the tetragonal P42/nmc phase of ZrO2 with Sr on 3.12% of the cation sublattice, 1.56% of O sites vacant for charge compensation and a further 1.56% vacant without compensation (zero pressure, one Zr31SrO62 SQS) was studied in hybrid DFT (HSE06) (remark: not checked against measurements), where its average high-frequency dielectric constant ε∞ equals 4.83. the polar Pca2₁ phase of Hf0.5Zr0.5O2 with 6.25 cat.% Ba and 12.5 cat.% Nb (zero pressure, one Hf13Zr13Nb4Ba2O64 SQS) was studied in DFT (PBEsol) (remark: not checked against measurements), where its average high-frequency dielectric constant ε∞ equals 5.57. Within DFT (LDA), Y,H-codoped polar orthorhombic Hf0.5Zr0.5O2 (Pca2₁) with Y on 6.25% of cation sites and H on 3.12% of anion sites (zero pressure, one Hf15Zr15Y2O62H2 SQS) (remark: not checked against measurements) is found to have an average high-frequency dielectric constant ε∞ of 5.29. the P42/nmc tetragonal polymorph of HfO2 with 1.56% of the anion sites substituted by N and 1.56% by H (σ = 0, Hf32O62NH supercell) was studied in r2SCAN+rVV10 (remark: not checked against measurements), where its average high-frequency dielectric constant ε∞ equals 4.84.